Computed values

Li4CuZnSi2 in I-42d; DFT-r2SCAN; magnetic moment per atom 0.00 μB/atom
Ta2NbB2(101) surface in P4/mbm; DFT-r2SCAN; surface energy per unit area 3.53 J/m^2
Ti2Be2C3(01-15) surface in R-3m; DFT-r2SCAN; surface energy per unit area 1.75 J/m^2
Pb2BiAsF4 in P3m1; HSE06 with spin-orbit coupling; single-axis share of the spin texture at the conduction band minimum in HSE06 50 %; conduction-band-edge spin splitting calculated with HSE06 141 meV; Eg (HSE06+SOC) 0.99 eV; fraction of the valence-band-edge spin texture along a single axis (HSE06) 50 %; VBM spin splitting (HSE06) 51 meV; linear-in-k spin-splitting parameter of the valence band edge from HSE06 0.82 eV Å